Calculated properties

According to r²SCAN+U, O6Sr2TaV (P21/c) has a tantalum 5d occupation number per atom of 2.4, a centroid of the occupied Ta 5d PDOS (E_VBM = 0) of -5.47 eV, a vanadium 3d occupation number per atom of 3.1, a centroid of the occupied V 3d PDOS (E_VBM = 0) of -2.45 eV, an oxygen 2p occupation number per atom of 5.1 and a centroid of the occupied O 2p PDOS (E_VBM = 0) of -4.02 eV. At the r2SCAN meta-GGA level, AuCa2 (C2/m) shows a gold 5d occupation number per atom of 9.8 and a DOS-weighted average of E − E_F over occupied Au 5d states of -4.88 eV. At the r2SCAN meta-GGA level, AuLa3Ni (C2/m) shows a lanthanum 5d occupation number per atom of 2.3, a DOS-weighted average of E − E_F over occupied La 5d states of -1.58 eV, a lanthanum 4f occupation number per atom of 0.2, a DOS-weighted average of E − E_F over occupied La 4f states of -1.49 eV, a nickel 3d occupation number per atom of 8.8 and a DOS-weighted average of E − E_F over occupied Ni 3d states of -2.05 eV. According to r²SCAN+rVV10, Sc2VTe4 (Cm) has a scandium 3d occupation number per atom of 1.7, a centroid of the occupied Sc 3d PDOS (E_VBM = 0) of -2.51 eV, a vanadium 3d occupation number per atom of 3.8, a centroid of the occupied V 3d PDOS (E_VBM = 0) of -1.05 eV, a tellurium 5s occupation number per atom of 1.8 and a centroid of the occupied Te 5s PDOS (E_VBM = 0) of -11.10 eV. According to r2SCAN meta-GGA, AlLaNi2 (R-3m) has a lanthanum 5d occupation number per atom of 2.2, a DOS-weighted average of E − E_F over occupied La 5d states of -2.40 eV, a lanthanum 4f occupation number per atom of 0.2, a DOS-weighted average of E − E_F over occupied La 4f states of -1.75 eV, a nickel 3d occupation number per atom of 8.9 and a DOS-weighted average of E − E_F over occupied Ni 3d states of -1.95 eV. According to r2SCAN meta-GGA, Ag3Zn7Ga2 (P2/m) has a gallium 4p occupation number per atom of 2.9 and a DOS-weighted average of E − E_F over occupied Ga 4p states of -3.65 eV. At the r²SCAN+U level, Cs3K2NpF9 (P-3m1) shows a cesium 5p occupation number per atom of 5.9, a centroid of the occupied Cs 5p PDOS (E_VBM = 0) of -6.49 eV, a potassium 3p occupation number per atom of 6.0, a centroid of the occupied K 3p PDOS (E_VBM = 0) of -10.61 eV, a neptunium 6d occupation number per atom of 1.2 and a centroid of the occupied Np 6d PDOS (E_VBM = 0) of -4.32 eV. At the r²SCAN+rVV10 level, Cl6Ga2HgIn2 (P-1) shows a mercury 5d occupation number per atom of 10, a centroid of the occupied Hg 5d PDOS (E_VBM = 0) of -5.04 eV, an indium 5s occupation number per atom of 1.9, a centroid of the occupied In 5s PDOS (E_VBM = 0) of -2.49 eV, an indium 5p occupation number per atom of 0.8 and a gallium 4s occupation number per atom of 1.0.